r2SCAN meta-GGA gives hexagonal MoPN (P6₃mc) (temperature: 300) a max. principal κL (300 K, BTE, r2SCAN) of 88.82 W/m-K, an average lattice thermal conductivity κL at 300 K without isotope scattering (Boltzmann transport equation, r2SCAN) of 93.04 W/m-K, a four-phonon (4ph) share of scattering among the phonons responsible for heat transport at 300 K from the Peierls–Boltzmann equation in r2SCAN of 1 % and a Λ50 at 300 K (phonon BTE, r2SCAN) of 124.6 nm.
r2SCAN meta-GGA gives hexagonal TaLiO₂ (P6₃/mmc) (temperature: 300) a max. principal κL (300 K, BTE, r2SCAN) of 17.19 W/m-K, a lattice contribution to the thermal conductivity along the least conducting axis at 300 K, calculated by solving the BTE with the r²SCAN functional of 4.56 W/m-K, a κL,max/κL,min at 300 K (r2SCAN, BTE) of 3.77, an average lattice thermal conductivity κL at 300 K without isotope scattering (Boltzmann transport equation, r2SCAN) of 13.09 W/m-K, an average relative linewidth ⟨Γ/ω⟩ at 300 K from the r2SCAN phonon Boltzmann equation of 3.0 % and a proportion of κL due to wave-like phonon tunnelling at 300 K (Boltzmann equation, r2SCAN) of 2 %.
r2SCAN meta-GGA predicts that rhombohedral CaTiO₃ (calcium titanium oxide) (R3c) (temperature: 300) has a max. principal κL (300 K, BTE, r2SCAN) of 5.28 W/m-K, a lattice contribution to the thermal conductivity along the least conducting axis at 300 K, calculated by solving the BTE with the r²SCAN functional of 4.91 W/m-K, a κL,max/κL,min at 300 K (r2SCAN, BTE) of 1.07, an average lattice thermal conductivity κL at 300 K without isotope scattering (Boltzmann transport equation, r2SCAN) of 5.05 W/m-K, an average relative linewidth ⟨Γ/ω⟩ at 300 K from the r2SCAN phonon Boltzmann equation of 3.4 % and a proportion of κL due to wave-like phonon tunnelling at 300 K (Boltzmann equation, r2SCAN) of 17 %.
r2SCAN meta-GGA gives monoclinic SnTiO₄ (P2/c) (temperature: 300) a max. principal κL (300 K, BTE, r2SCAN) of 14.11 W/m-K, a lattice contribution to the thermal conductivity along the least conducting axis at 300 K, calculated by solving the BTE with the r²SCAN functional of 9.56 W/m-K, a κL,max/κL,min at 300 K (r2SCAN, BTE) of 1.48, an average lattice thermal conductivity κL at 300 K without isotope scattering (Boltzmann transport equation, r2SCAN) of 12.06 W/m-K, an average relative linewidth ⟨Γ/ω⟩ at 300 K from the r2SCAN phonon Boltzmann equation of 1.7 % and a proportion of κL due to wave-like phonon tunnelling at 300 K (Boltzmann equation, r2SCAN) of 4 %.